formula & space group & system & theory & remark & top optical phonon [cm⁻¹] \\
\hline
GaZnY$_{2}$ & Amm2, orthorhombic & - & GGA-PBEsol & without LO-TO splitting & 201 \\
Au8Al & I4/mmm & - & GGA-PBEsol & without LO-TO splitting & 183 \\
Zn$_{2}$HgCdS$_{4}$ & I-4, tetragonal & using the CdHgZn$_{2}$Se$_{4}$ cell parameters & HSE & without LO-TO splitting & 254 \\
V$_{2}$ZrHfGe$_{2}$ & I4mm, tetragonal & - & r²SCAN & without LO-TO splitting & 290 \\
TaHf$_{2}$Se$_{4}$Te$_{2}$ & P3m1, trigonal & - & r2SCAN+D3(BJ) & without LO-TO splitting & 233 \\
Ag$_{4}$NaCl$_{5}$ & I4/mmm, tetragonal & +1.5% uniaxial strain parallel to [001] & HSE & without LO-TO splitting & 181 \\
Ca2NiPtN & P4/mmm & - & r²SCAN & without LO-TO splitting & 870 \\
SnAl$_{2}$ZnSb$_{4}$ & I-42m, tetragonal & - & r²SCAN & without LO-TO splitting & 319 \\